When Cu3Ni3Sn2 (space group Fmmm) is calculated with r2SCAN, the formation energy per atom is -0.03 eV per atom.

When cubic GaZnIr2 (space group #225) is calculated with r2SCAN, the lattice parameter a is 6.017 Å, the density is 15.84 g/cm³ and the mean nearest-neighbour (NN) spacing is 2.605 Å.

When hexagonal InSeF (space group #186) is calculated with SevenNet-0 (machine-learned potential), the average volume per atom is 20.0 Å³/atom.

When rhombohedral GeSi3 (space group #148) (+0.5% uniaxial deformation along [0001]) is calculated with HSE06 (remark: doubtful), the calculated minimum direct band gap is 0.279 eV.